Calculations on NaAg2ScCl6 (No. 148) (-2% uniaxial strain along [1-100]) with DD-r2SCANH yield a calculated minimum direct energy gap of 6.105 eV. With RS-DDH, we obtain for YVO4 (yttrium orthovanadate) (No. 63) a calculated minimum direct energy gap of 5.648 eV. Experimentally, YVO4 (I41/amd) has an optical gap of 4.0 eV (absorption edge, approximate). With HSE06, we obtain for Hf2Sn (No. 140) a density of states N(E) averaged over approximately EF ± 0.2 eV of 0.252 states/eV per atom. With r²SCAN, we obtain for MgLa2 (No. 63) a longest La bond length in the first coordination shell of 4.190 Å. With HSE06, we obtain for Cu2CdGeSeTe3 (No. 8) (-0.75% biaxial strain in the (001) plane) a calculated VBM–CBM gap of 0.73 eV. With DD-r2SCANH, we obtain for LiLaTe2 (No. 156) a calculated VBM–CBM gap of 2.63 eV. With r2SCAN+rVV10, we obtain for BSe (P63/mmc) a density of states N(E) averaged over approximately EF ± 0.2 eV of 0.174 states/eV per atom, a Fermi-surface average of vF of 11.20 10⁵ m/s and an energy per atom referenced to the R-3m structure of 1274 meV/atom. Calculations on NbTa2Mo5 (I4/mmm) with MS-PBEl yield a density of states N(E) averaged over approximately EF ± 0.2 eV of 0.487 states/eV per atom. With r2SCAN+D3(BJ), we obtain for KGaO2 (I-42d) (remark: doubtful: it includes the strain energy of another functional's geometry) an E_form of -2.02 eV atom⁻¹. Calculations on MgCd2ZnO4 (No. 8) with B3LYP yield a calculated VBM–CBM gap of 2.27 eV. Calculations on YRh2NiB (No. 123) with MACE-MPA-0 (machine-learned potential) yield a lowest ω_opt(Γ) (< 0 if imaginary) of 81.46 1/cm. Calculations on Au2Ni2AsP (No. 99) with r²SCAN yield an average volume per atom of 15.0 A^3/atom.